DFT results

We ran MACE-MPA-0 (machine-learned potential) on tetragonal SrTiO3 (I4/mcm) ((001) biaxial strain, ε = -2%) and found that its ΔE vs. the undeformed cell is 9.515 meV atom⁻¹ and its direction-averaged in-plane stress σ_ip (positive for tension) is -6.310 GPa.